Simulation summary

With hybrid DFT (HSE06), we obtain for SnGeSi6 (space group P-42m, no. 111) a calculated direct band gap of 0.698 eV.